{"formula": "wurtzite ZnO", "sg": "P63mc", "case": "Pd on Zn's site, charge +1, 3 unpaired electrons, no free-carrier scattering, 1e20 defects/cm³", "xc": "PBEsol (partly with r2SCAN force constants) + T-matrix and Boltzmann transport", "remark": "the same calculation in r2SCAN missed its lab check on dopants that give free carriers; the defect's scattering is probably a little low; leaves out scattering by the defect's spin or reorientation", "average phonon-defect relaxation rate 1/τ at 1.5 THz, force-constant change only [ns⁻¹]": 4.3, "average phonon-defect relaxation rate 1/τ at 2 THz, force-constant change only [ns⁻¹]": 52, "average phonon-defect relaxation rate 1/τ at 3 THz, force-constant change only [ns⁻¹]": 40, "average phonon-defect relaxation rate 1/τ at 4 THz, force-constant change only [ns⁻¹]": 36}
{"formula": "zinc-blende InP", "sg": "F-43m", "case": "Au incorporated on the In sublattice, charge +1, spin 3/2, about Td symmetry, nucleus: P with 4 In at 2.56 Å, 10.54 Å from the atom with the most spin, mean of 12 alike", "xc": "HSE06", "remark": "the ground state is unsure", "Voronoi spin population of the atom [electrons]": 0.010, "spin-up minus spin-down p occupation in the atom's PAW sphere [electrons]": 0.006}
{"formula": "reaction of HF with Ga(OH)2(H2O)–AsH2 (model compound for GaAs) that cleaves the Ga–As linkage in aqueous solution", "case": "1 further explicit water, etchant at 1 mol/L, a path on which the metal first binds the new group", "xc": "ωB97M-V/SMD//B3LYP-D4", "remark": "this method missed its lab check; in ωB97M-V/SMD it lies below a neighboring minimum, so is no barrier from that side; includes the metal's uptake of water; the metal may hold too few waters", "ΔG‡ for Ga-As bond cleavage via TS3 measured from the separated reactants at 25 °C [kJ/mol]": -4.8}
{"formula": "the reaction SiH3CH3* → CH3* + SiH3* on Si-terminated NbSi2(10-12) precovered with 5.2 I per nm²", "case": "1.53 nm² cell", "xc": "harmonic transition-state theory on optB88-vdW//rev-vdW-DF2", "remark": "the same calculation in rev-vdW-DF2 missed its lab check on clean surfaces' barriers; the surface itself rearranges; the layer rearranges into a higher form than its reference, and a lower one may exist; a lower path, on which other bonds change too, may exist", "log10(reaction probability per collision from the gas) at 300 °C, site blocking by the layer ignored": -19.2}
{"formula": "α-cristobalite SiO2(101) surface with 4.9 single silanol groups/nm²", "case": "reaction Y-O-H* + ZrCl4 → Y-O-ZrCl3* + HCl (next cycle's ligand exchange; following O-H* + YCp3 → O-Y(C5H5)2* + CpH and then O-Y(C5H5)2* + H2O → O-Y(C5H5)(OH)* + CpH and then O-Y(C5H5)(OH)* + H2O → O-Y(OH)2* + CpH; the grafted Y is bonded to three O and one OH of the surface), 1.63 nm² cell", "xc": "HSE06-D3(BJ)//r2SCAN+rVV10 with a ωB97M-V cluster correction", "remark": "not checked against measurements; a surface group had already gained or lost an atom, unlike in the equation; the starting fragment isn't quite the equation's", "reaction energy from separated reactants to separated products [eV]": -0.91, "ΔE (separated reactants → adsorbed products, before desorption) [eV]": -1.44, "ΔE for desorption of the volatile product [eV]": 0.53}
{"formula": "bare Ni(111)", "case": "ordered monolayer of the alkyne C8H6 (R-C≡CH → RCC* + ½ H2, R = phenyl), 3.21 molecules per nm², 1 per cell", "xc": "BEEF-vdW on rev-vdW-DF2 geometries", "remark": "not checked against measurements", "reaction energy per molecule relative to the uncoated surface and gas-phase molecules (negative = favorable) [eV]": -1.45, "bare-substrate work function [eV]": 5.28}
{"formula": "SiH3Cl on the Si-terminated PtSi(011) surface (axes b < a < c) with a precoverage of 5.1 F per nm²", "case": "1.58 nm² cell", "xc": "optB88-vdW//rev-vdW-DF2", "remark": "the same calculation in rev-vdW-DF2 missed its lab check on clean surfaces", "binding energy to the surface (negative if bound) [eV]": -0.45, "coverage-induced change in adsorption energy from the clean surface (positive if weaker) [eV]": -0.05}
{"formula": "2H-AlN", "case": "Mg–Ti complex (Mg_Al–Ti_Al), charge -1, spin 1/2, about Cs symmetry, nucleus: Al with 4 N at 1.85 to 1.89 Å, 3.03 Å from the atom with the most spin, mean of 2 alike", "xc": "PBEsol on HSE06 geometries", "remark": "the isotropic part lacks core polarization", "a_iso(²⁷Al) [MHz]": 18.7, "²⁷Al anisotropic hyperfine constant b (A∥ = a + 2b) [MHz]": 0.64}
{"formula": "clean 4H-SiC (11-20)", "case": "Br atom (bonded to Si of the surface) of reacted HBr (split into Br (on Si) and H (on C)), coverage 0.93 per nm²", "xc": "r2SCAN+rVV10", "remark": "other products may be lower", "bond length between adsorbate Br and surface Si [Å]": 2.26, "Δz above the uppermost heavy atom of the adsorbate-free surface [Å]": 2.0}
{"formula": "diamond-cubic Ge", "case": "Bi–S complex (Bi_Ge–S_Ge), at the measured lattice, charge 0, spin 1/2, about Cs symmetry, nucleus: Ge with 4 Ge at 2.44 to 2.45 Å, 2.44 Å from the atom with the most spin, mean of 2 alike", "xc": "r2SCAN on HSE06 geometries", "remark": "this charge is never the stable one; sensitive to the k-mesh; the isotropic part lacks core polarization", "isotropic hyperfine coupling A_iso of the ⁷³Ge nucleus [MHz]": -21.9, "uniaxial part (A∥ − A_iso)/2 of the Ge-73 hyperfine tensor [MHz]": -2.44}
{"formula": "Ta3N5 with an amorphous structure", "case": "one H2 molecule", "xc": "PBE0-D3(BJ) on r2SCAN+rVV10 geometries", "remark": "not checked against measurements; a learned potential made the glass; for the intact gas, which may also react with the glass; may be too low, as a cell with no path isn't counted", "median E_a for permeation (highest transition state on the easiest route through the glass vs. the free gas, n = 2 cells) [eV]": 1.53, "median diffusion activation energy E_D (2 cells, maximum along the most favourable pathway through the glass, measured from the most stable site) [eV]": 1.63}
{"formula": "clean θ-TaN(0001) (Ta-terminated)", "case": "ordered monolayer of the phosphonic acid C4H11O3P (R-PO(OH)2 → RPO3H* + ½ H2, R = butyl)", "xc": "rev-vdW-DF2", "remark": "not checked against measurements; the uncoated surface has a lower, rebuilt form; a small difference, which magnifies errors; at one density or more, a head's P has sunk onto the metal, so it's no plain phosphonate; at one density or more, a proton has passed between the heads, so the equation gives their average form; at one density or more, a packing that reacted further is lower, so the layer may not last", "energy change per molecule added on taking the packing density from 3.36 to 3.84 per nm² (negative if energy is released) [eV]": -6.2}
{"formula": "Mo monomer on Al(111) with a quarter of the first-layer atoms replaced by W", "xc": "PBEsol", "remark": "not checked against measurements; a lower route may have been missed; the adatom is partly embedded, or the surface buckles under it; the added element's arrangement is assumed", "minimum activation energy for surface diffusion by hopping [eV]": 2.376}
{"formula": "H-covered InN(0001)", "case": "reaction GaCl3(g) + H* → GaCl2* + HCl(g) (exchange with a surface group; the molecule's Cl atom bonds to the surface group's H atom, and the rest of the molecule stays on the surface) at a surface In atom, H on three top atoms in four, 1.30 nm² cell", "xc": "rev-vdW-DF2//r2SCAN+rVV10", "remark": "not checked against measurements", "adsorption energy of the reactant before it reacts (negative values mean binding) [eV]": -1.49, "reaction energy from separated reactants to separated products [eV]": -1.06}
{"formula": "the gas-phase protolysis Ti(CH3)2Cp2 + HI → Ti(CH3)Cp2I + CH4", "xc": "transition-state theory with Eckart tunneling on ωB97M-V//ωB97X-D3(BJ)", "remark": "this method missed its lab check on rates", "log10 rate constant (cm3 molecule-1 s-1, 100 °C, high-P limit)": -16.7, "log10 rate constant (cm3 molecule-1 s-1, 200 °C, high-P limit)": -16.2, "log10 rate constant (cm3 molecule-1 s-1, 300 °C, high-P limit)": -15.9, "log10 rate constant (cm3 molecule-1 s-1, 400 °C, high-P limit)": -15.7}
{"formula": "wurtzite AlN(0001) capacitor with shorted RuAl(110) electrodes", "case": "8 cation planes thick, CsCl-type RuAl strained to fit the film, abrupt single-domain model, polarized from bottom to top, with one N vacancy in the outermost layer at the top interface, one per 83 Å², neutral cell", "xc": "RPBE on r2SCAN+rVV10 geometries", "remark": "not checked against measurements; the electrode is strained by up to 6.2%; an electrode reconstructed", "formation energy of a vacancy with respect to N2 at 0 K, without correction [eV]": 2.09}
{"formula": "otherwise clean InSb(110) surface", "case": "reaction Cl* + H* → HCl(g) (recombinative desorption) at two bonded surface atoms (In-Cl and Sb-H), 1.80 nm² cell", "xc": "rev-vdW-DF2//r2SCAN+rVV10", "remark": "not checked against measurements", "reaction energy to the separated products [eV]": 0.84, "reaction energy to the adsorbed products, before desorption [eV]": 0.45, "energy cost of desorbing the gaseous product from the surface [eV]": 0.39}
{"formula": "orthorhombic HfSi2", "sg": "Cmcm", "case": "C49 structure, axes c < a < b, in shear on (100) along [001], other stresses relaxed", "xc": "PBEsol", "remark": "not checked against measurements; in r2SCAN an instability sets in before the peak", "γ_eng at τ_peak [%]": 24.5}
{"formula": "antipolar orthorhombic (Pbca) ZrO2 doped with 6.25 cat.% Ga, charge-compensated by oxygen vacancies on 1.56% of the O sites", "case": "clamped to the polar phase's (001) plane at -2% biaxial strain, in its own lowest orientation, one quasi-random Zr30Ga2O63 cell", "xc": "PBEsol", "remark": "not checked against measurements", "total energy difference with respect to the Pca2_1 ferroelectric film [meV per formula unit]": -22.1}
{"formula": "ferroelectric orthorhombic (Pca2_1) Hf0.5Zr0.5O2(001) sandwiched between short-circuited Si-terminated CoSi2(001) electrodes", "case": "8 cation planes thick, ordered alloy, fluorite-type CoSi2 strained to fit the film, abrupt single-domain model, polarization counted from cubic fluorite, with 1/2 F added for each outermost cation at its top interface, polarized away from the top interface", "xc": "PBEsol on r2SCAN+rVV10 geometries", "remark": "not checked against measurements; the electrode is strained by up to 5.1%; an electrode reconstructed", "change in conduction band offset at the top electrode relative to the stoichiometric interface [eV]": -0.02}
{"formula": "gaseous PtCl3", "case": "name: platinum trichloride", "xc": "G0W0@ωB97X-D3(BJ)//ωB97X-D3(BJ)", "remark": "not checked against measurements", "binding energy of occupied level 19, counted from the highest, with levels of like energy grouped [eV]": 25.7}
{"formula": "cubic GaP", "sg": "F-43m", "case": "Si substituting for Ga at the P core of the Lomer edge dislocation, Burgers vector 1/2⟨110⟩, line along ⟨110⟩, glide plane (001), core structure: 5/7 ring, one defect per 15.4 Å of line", "xc": "HSE06 on r2SCAN geometries", "remark": "the same calculation in r2SCAN missed its lab check in Si; includes the potential of a charged line, which depends on the cell; the crystal between the cell's cores is strongly sheared", "segregation energy to the dislocation for charge state +1, sign chosen so that positive means attraction [eV]": 0.30}
{"formula": "α-In2Se3-type AlGaSeTe2 monolayer, atomic planes Te/Al/Se/Ga/Te from bottom to top", "case": "relaxed from a polar start, fourfold metal below and sixfold above", "xc": "PBEsol with spin-orbit coupling", "remark": "not checked against measurements; the polar form is unstable; another form is lower than the polar one", "E_VBM(Γ) − E_vac (top side) [eV]": -5.119, "conduction band minimum (CBM) relative to the top-side vacuum level, at 0.96 of the way from Γ to M [eV]": -4.851}
{"formula": "wurtzite GaN", "sg": "P63mc", "case": "In on Ga's site next to a vacancy of Ga, net spin 3 μB at charge 0 and 2 μB at charge -1", "xc": "r²SCAN", "remark": "the spin is unsure; such values missed their lab check", "reorganization energy in charge state 0, from the optimized geometry of charge state -1 [eV]": 0.39, "Huang–Rhys factor on the q = 0 potential energy surface, starting from the q = -1 structure": 11, "effective vibrational energy ħΩ of the charge 0 state along the 0/-1 configuration coordinate [meV]": 25, "reorganization energy in charge state -1, from the optimized geometry of charge state 0 [eV]": 0.41, "Huang–Rhys factor on the q = -1 potential energy surface, starting from the q = 0 structure": 11, "effective vibrational energy ħΩ of the charge -1 state along the 0/-1 configuration coordinate [meV]": 28}
{"formula": "reaction MoH2Cp2* → MoHCp2* + H* on Mo(110) precovered with 4.6 NH per nm²", "case": "1.75 nm² cell", "xc": "r2SCAN+rVV10//rev-vdW-DF2", "remark": "the same calculation in rev-vdW-DF2 missed its lab check on clean surfaces' barriers; an adsorbate's ring lies on the surface, and has nearly left its metal", "E_a from the adsorbed reactant [eV]": 0.15}
{"formula": "an O vacancy with added 2 H near the interface of nitrided SiO2 on the polar faces of 4H-SiC", "case": "0.6 Å into the amorphous SiO2 from interface 2, the C face, (000-1), of 4H-SiC against nitrided SiO2", "xc": "HSE06", "remark": "one site in one model; the passivant doesn't stay bonded at the defect", "net spin polarization N↑ − N↓ in charge state +1 [μ_B]": 1, "peak single-atom spin from Hirshfeld population analysis, on Si, in the +1 charge state [μ_B]": 0.10}
{"formula": "a parallel bilayer of H-WTe2 on PtS2 midway between AbC AbA and AbC BcB stacking", "case": "sites lettered from the bottom, anions in capitals, strained to a common lattice", "xc": "optB86b-vdW", "remark": "not checked against measurements; sensitive to the choice of valence shells", "energy relative to AbC AbA stacking [meV per unit cell]": 13.46, "vdW gap d_vdW (atomic plane to atomic plane) [Å]": 3.276}
{"formula": "amorphous SiO2 on amorphous InGaZnO4 (model 2)", "case": "O atom (bonded to 1 Zn at 1.91 Å and 2 In at 2.10 to 2.23 Å; 2.7 Å from the defect's centre; 1.5 Å into the amorphous InGaZnO4 from the interface) at Cu on Ga's site with added H (charge 0; spin moment 1 μB; 3.6 Å into the amorphous InGaZnO4 from the interface) in a stack", "xc": "r2SCAN ΔSCF on HSE06 geometries", "remark": "atoms' shifts narrowly missed their lab check; one small model of the interface; the mean of any spin-split line; a lower structure may be missing", "O 1s core-electron binding energy shift (ΔCEBE), zeroed at the interior average of the amorphous InGaZnO4 film without the defect [eV]": -0.56}
{"formula": "bare β-Ga2O3(010)", "case": "etch step *GaF + HF(g) → *GaF-F + H (on 1 O), where F is shared with Ga (HF splitting its H-F bond; once the site has reacted with 1 HF), 1.37 nm² cell", "xc": "r2SCAN+rVV10", "remark": "a surface atom is also pulled from its site; the surface is metastable, as it has a lower form", "zero-point vibrational energy (ZPVE) contribution to the reaction energy from isolated reactants to product [eV]": 0.06}
{"formula": "cyclo[C(O)CCH2CHCHCHCHCH](ads) on Rh(100)", "xc": "RPBE//rev-vdW-DF2", "remark": "the same calculation in rev-vdW-DF2 missed its lab check", "ΔE_f (vs. H2O(g), CH4(g), H2(g)) [eV]": 10.77}
{"formula": "HfZrO4", "sg": "Pc", "case": "Mg–H complex (Mg_Hf–H_i), net spin 1 μB at charge +2 and 0 μB at charge +1, in a metastable form at charge +1", "xc": "DD-r2SCAN", "remark": "such values missed their lab check", "vertical emission energy for radiative capture of an electron by the defect in charge state +2 [eV]": 3.93}
{"formula": "N-doped CdTe (F-43m, 2.3×10²⁰ cm⁻³, 1.56% of Te sites substituted)", "case": "periodic array of neutral dopants, at the undoped r2SCAN+rVV10 lattice, no spin-orbit coupling", "xc": "r²SCAN", "remark": "not checked against measurements", "impurity scattering potential for holes (rms matrix element times cell volume) at q = 0.42 Å⁻¹ and 0.12 eV from the valence band edge [eV Å³]": 9}